DFT-r2SCAN predicts that a neutral Mn vacancy in MnS2 (Pnnm) (Mn-rich) has a formation energy E_f of 3.01 eV.
r2SCAN with HSE06 band edges predicts that a Bi_S center in wittichenite BiCu3S3 (Wyckoff position 4a (0.12, 0.55, 0.75)) has a (0/-) charge transition level above the VBM of 0.87 eV and a (0/-) charge transition level below the CBM of 0.84 eV.
r2SCAN with HSE06 band edges gives an O_i center in Ba2Hf3O8 (No. 12) (remark: further charges may be stable) a (0/-) charge transition level above the VBM of 2.41 eV, a (0/-) charge transition level below the CBM of 3.29 eV, a (-/2-) charge transition level above the VBM of 3.10 eV and a (-/2-) charge transition level below the CBM of 2.60 eV.
DFT-HSE06 predicts that Sn on As's site in orpiment (As2S3) (P21/c) (site 4e at 0.38 0.18 0.01) has a (+/0) charge transition level above the VBM of 0.80 eV, a (+/0) charge transition level below the CBM of 1.92 eV, a (0/-) charge transition level above the VBM of 1.06 eV and a (0/-) charge transition level below the CBM of 1.66 eV.